Compound & Symmetry & System & Theory & γ$_{surf}$ [J/m2] \\
\hline
YSc2S3 & P-3m1 & (11-20) surface, 5.6 Å film & MACE-MPA-0 (machine-learned potential) & 0.87 \\